Calculated properties

[PBEsol] orthorhombic MgZnTe₂ in Pmc2₁, No. 26: lowest optical phonon at the zone centre (negative if imaginary) = 35.93 cm⁻¹, mean electronic relative permittivity = 7.041, long-wavelength refractive index (mean over directions) = 2.654
[PET-MAD-S 1.6 (machine-learned potential)] monoclinic Sc₄SbTe₄ in C2/m, No. 12, [001] axis strained uniaxially by -1%: lowest optical phonon at the zone centre (negative if imaginary) = 62.62 cm⁻¹
[HSE06] rhombohedral Hf₂Cr₃Mn in R3̄m, No. 166, [112̄0] axis strained uniaxially by +2.4%: lowest optical phonon at the zone centre (negative if imaginary) = 156.6 cm⁻¹
[PBEsol] CsK2Br3 in Immm, at 4 GPa: lowest optical phonon at the zone centre (negative if imaginary) = 29.57 cm⁻¹, mean electronic relative permittivity = 2.922, long-wavelength refractive index (mean over directions) = 1.709
[r²SCAN] tetragonal VCrNi₈ in P4/m, No. 83, -2.4% (001) biaxial strain: lowest optical phonon at the zone centre (negative if imaginary) = 174.9 cm⁻¹
[HSE06] MgCu2SiTe3Se in Cm: lowest optical phonon at the zone centre (negative if imaginary) = 52.46 cm⁻¹
[r²SCAN] TiGeO4 in I-4m2: lowest optical phonon at the zone centre (negative if imaginary) = 195.4 cm⁻¹, mean electronic relative permittivity = 4.857, long-wavelength refractive index (mean over directions) = 2.204, birefringence (extraordinary less ordinary index) = 0.024
[PBEsol] tetragonal RuCd₂ in P4/mmm, No. 123, keeping the RuIn₂ lattice: lowest optical phonon at the zone centre (negative if imaginary) = 69.49 cm⁻¹